Calculated properties

Calculations on a 2D sheet of InS (in the InSe lattice) with GGA-PBE yield a mean distance to the nearest neighbour of 2.595 Å, a height between the outermost atoms of 5.003 Å and a mean distance from the S site to its 3 nearest neighbours of 2.595 Å.

With DFT-LDA, we obtain for V2O5 in Pmmn (uniaxial [100] strain of +1%) a longest distance from O to its first shell of neighbours of 2.008 Å and a mean transverse strain of -0.357 %.